Calculated properties

r2SCAN gives B7Co12Zr2 [P-6] an average Bader charge of Zr of 1.82 e, an average Bader charge of Co of -0.03 e and an average Bader charge of B of -0.47 e.
r2SCAN gives Na2ScInO4 [P2/m] an electric field gradient Vzz at Sc of 1.98 ×10²¹ V/m², a scandium electric field gradient (EFG) asymmetry parameter of 0.69, a magnitude of the Sc quadrupole coupling constant of 10.6 MHz, a highest pure quadrupole resonance frequency of scandium of 2.15 MHz, an electric field gradient Vzz at In of 4.90 ×10²¹ V/m² and an indium electric field gradient (EFG) asymmetry parameter of 0.10.
r2SCAN gives Mo2Ta3V [P4/mmm] a mean Bader atomic volume of tantalum of 16.7 Å^3, a mean Bader atomic volume of vanadium of 13.2 Å^3 and a mean Bader atomic volume of molybdenum of 17.9 Å^3.
r2SCAN predicts that Pd12Ag3Au [P4/mmm] has a NN Pd–Ag separation of 2.79 Å, a Pd–Pd nearest-neighbor distance of 2.79 Å and a NN Pd–Au separation of 2.80 Å.
r2SCAN+rVV10 gives Cu2Rb2Te4Zr [C222] a mean Bader atomic volume of rubidium of 28.7 Å^3, a mean Bader atomic volume of copper of 17.2 Å^3, a mean Bader atomic volume of zirconium of 16.4 Å^3 and a mean Bader atomic volume of tellurium of 43.2 Å^3.
r2SCAN+U+rVV10 predicts that Br3RbV [P63/mmc] has an electron occupation of the 4p subshell per rubidium atom of 6.0, a band center ε_4p − E_VBM of occupied Rb states of -10.80 eV, an electron occupation of the 3d subshell per vanadium atom of 3.7, a band center ε_3d − E_VBM of occupied V states of -0.91 eV, an electron occupation of the 4p subshell per bromine atom of 5.6 and a band center ε_4p − E_VBM of occupied Br states of -2.95 eV.
r2SCAN shifted to the HSE06 gap predicts that CsF6Hg [C2/m] has a long-wavelength limit of the optical refractive index n∞ of 1.84, an electronic contribution to the dielectric constant of 3.37, an optical constant n at 589 nm of 2.08, a long-wavelength birefringence of 0.050, a birefringence at a wavelength of 589 nm of 0.303 and a direct-transition absorption onset at α = 1 × 10⁴ cm⁻¹ of 1.71 eV.
r2SCAN predicts that InHfF5 [P21/c] has a bulk modulus of elasticity of 30.9 GPa.
r2SCAN gives Ag6GaSb [P4/mmm] an electron occupation of the 5s subshell per antimony atom of 1.8, an EF-referenced center of mass of the occupied Sb 5s partial DOS of -9.42 eV, an electron occupation of the 5p subshell per antimony atom of 3.9 and an EF-referenced center of mass of the occupied Sb 5p partial DOS of -3.41 eV.
r2SCAN predicts that Cd2Ge2Sr [I4/mmm] has an average Bader charge of Sr of 1.42 e, an average Bader charge of Cd of 0.08 e and an average Bader charge of Ge of -0.79 e.
r2SCAN gives the 193Ir Mössbauer spectrum of Ir5MnSc6 [Cmmm] a mean isomer shift δ with respect to metallic iridium of 1.27 mm/s.
r2SCAN gives GeNbRh5 [P4/mmm] a spectral reflectance R(λ) at 450 nm of 63 %, a spectral reflectance R(λ) at 550 nm of 58 %, a spectral reflectance R(λ) at 633 nm of 52 % and a spectral reflectance R(λ) at 650 nm of 53 %.